Computed values

Crystal	Case	Functional	Remark	E$_{B}$(Ta 4f7/2) (E$_{F}$ = 0, calibrated to one experimental line) [eV]
clean, distorted cubic TaN(100) surface	surface Ta atom (bonded to 5 N, and to S of the adsorbate; 0.5 Å below the adsorbate-free surface's top heavy atom) beside reacted SOCl2 (split into OS (on Ta) and 2 × Cl (on Ta)), at a coverage of 0.65/nm²	RPBE ΔSCF on r²SCAN+rVV10 geometries	its lab check passed, but had no case like this; the thin slab distorts; the surface is metastable, as it has a lower form; the slab is probably too thin, so it may be 0.4 eV off; its calibration, in a metal, may not carry over; other products may be lower	23.57